DFT results

According to r2SCAN+rVV10 with HSE06 band edges, cubic GaN(110) grown on hexagonal LiO(10-12), fit 2 has a valence-band edge of GaN above that of LiO of 1.07 eV and a conduction-band edge of GaN above that of LiO of -0.283 eV.
According to r2SCAN with hybrid band edges, an amorphous SnO₂ gate dielectric on GaN (remark: a learned potential made the glass; this method failed a lab check: barrier for electrons) has a conduction-edge offset (SnO₂ relative to GaN) of -1.19 eV.
At the r2SCAN+rVV10 with HSE06 band edges level, P-3m1 Co2AlSi2(11-20) on Fm-3m Na2S(110), fit 3 (remark: this method failed a lab check: a barrier's change between two metals on one substrate) shows an n-type barrier height of 0.699 eV and a p-type barrier height of 2.89 eV.
According to r2SCAN+rVV10 with HSE06 band edges, MoTe2 on MgPSe3 has a conduction-band edge of MoTe₂ above that of MgPSe₃ of -0.130 eV.